HSE run on tetragonal ordered Hf5Zn0.5Cd0.5 (space group I4/mmm) finished: calculated band gap = 0.00 eV
PBEsol+DMFT run on tetragonal In1 Ti2 W1 (space group P4/mmm) finished: largest lasting moment of a d shell in the paramagnet = 0.092 μB, largest instantaneous moment of a d shell = 1.613 μB, mass enhancement of the quasiparticles = 1.112
GGA-PBEsol run on AgSeO4 (space group P-1) finished: bulk modulus = 22 GPa
r²SCAN run on orthorhombic Cd2 Pb1 Te3 (space group Pmn21) (remark: without LO-TO splitting) finished: highest zone-center phonon = 155 cm-1
bond-order (force field) run on Cd2SeTe (space group I-42d), at 2 GPa (remark: without LO-TO splitting) finished: highest zone-center phonon = 236 cm-1
HSEsol run on tetragonal Gd1 Ir2 Si2 (space group I4/mmm), +1% biaxial strain in the (001) plane finished: density of states within about 0.4 eV of the Fermi level = 0.245 states/eV per atom, largest spin moment on one atom = 7.136 μB, energy relative to the unstrained cell = 4.412 meV/atom, mean in-plane stress, positive in tension = 4.296 GPa
HSE run on orthorhombic Cu4 K4 S1 Se3 (space group Imm2) finished: formation energy = -0.84 eV/atom
DSH run on Ba2CaO3 (space group Immm) finished: calculated band gap = 4.73 eV
r²SCAN run on orthorhombic Fe3 Ga1 In2 Ir3 Ti3 (space group Imm2) finished: formation energy = -0.41 eV/atom
GGA-PBEsol run on orthorhombic Cu6 In2 Mg1 Sc3 (space group Immm) finished: formation energy = -0.30 eV/atom
DFT-LDA run on tetragonal Ag1 Al2 Li1 Se4 (space group I-4) finished: lowest optical phonon at the zone centre (negative if imaginary) = 43.32 cm⁻¹
r²SCAN run on orthorhombic Co1 Ir1 Pt1 Ti1 (space group Pmmm) finished: density of states within about 0.2 eV of the Fermi level = 0.514 states/eV per atom, mean Fermi velocity = 4.381 10⁵ m/s